Computed values

When a •N≡Si2Ga dangling bond with an added H, near the interface of Si3N4 on polar-face GaN (1.1 Å from the Ga-face GaN (0001) interface (interface 1) into the amorphous Si3N4) is calculated with HISS (remark: one site in one model; shallow levels aren't counted; a lower structure may be missing; a form with H as a separate proton is probably lower), the equilibrium defect charge state across the full band gap of GaN is 0.00 e.